LiCa5Zn5Sn intermetallic (Imm2, orthorhombic)
functional: GAM
mean density of states in a window of roughly ±0.4 eV centred on E_F: 0.580 states/eV per atom

lithium tin lead telluride Li2Sn3PbTe6 (C2/m, monoclinic)
functional: r²SCAN
mean density of states in a window of roughly ±0.4 eV centred on E_F: 0.362 states/eV per atom

zirconium indium nitride Zr3InN2 (P63/mmc, hexagonal), external pressure of 12 GPa
functional: r²SCAN
mean density of states in a window of roughly ±0.4 eV centred on E_F: 0.444 states/eV per atom

Zr5Al3 (I4/mcm), -1.5% uniaxial strain along [001]
functional: GGA-PBEsol
remark: doubtful: the average over energy may be far from the value at the Fermi level itself, and can even change the other way
mean density of states in a window of roughly ±0.4 eV centred on E_F: 1.097 states/eV per atom

Ge7Si4C3 (R3m, rhombohedral), biaxially strained by +2.4% in the (0001) plane
functional: vdW-DF-cx
mean density of states in a window of roughly ±0.4 eV centred on E_F: 0.076 states/eV per atom

Fe5CoGa2 intermetallic (Pbam, orthorhombic), -1.5% [100] uniaxial strain
functional: GGA-PBEsol
mean density of states in a window of roughly ±0.4 eV centred on E_F: 0.759 states/eV per atom
near-E_F spin polarization: -51.09 %
maximum atom-resolved spin moment: 2.416 μ_B
E(ε) − E(0): 1.554 meV atom⁻¹
uniaxial stress (tension positive): -2.877 GPa

Nb2MnSe4 (C2/m), spins ferromagnetic
functional: HLE17
mean density of states in a window of roughly ±0.4 eV centred on E_F: 0.380 states/eV per atom
near-E_F spin polarization: 18.38 %
maximum atom-resolved spin moment: 4.322 μ_B

Ca2LaAg2In7 intermetallic (R-3m, rhombohedral)
functional: AM05
mean density of states in a window of roughly ±0.4 eV centred on E_F: 0.440 states/eV per atom

lithium samarium sulfide LiSmS2 (P4/mmm, tetragonal)
functional: v2-sregTM
mean density of states in a window of roughly ±0.4 eV centred on E_F: 0.705 states/eV per atom
near-E_F spin polarization: 91.78 %
maximum atom-resolved spin moment: 4.999 μ_B

zirconium niobium aluminum carbide Zr3NbAl2C2 (P-6m2, hexagonal)
functional: WC
mean density of states in a window of roughly ±0.4 eV centred on E_F: 0.418 states/eV per atom

copper cobalt iridium telluride Cu4Co3IrTe8 (R-3m, rhombohedral)
functional: r²SCAN
mean density of states in a window of roughly ±0.4 eV centred on E_F: 0.296 states/eV per atom

ZrTiAs2Se2 (C2/c)
functional: GGA-PBEsol
mean density of states in a window of roughly ±0.4 eV centred on E_F: 0.210 states/eV per atom
configurational energy (Imm2 ordering taken as zero): 3.377 meV atom⁻¹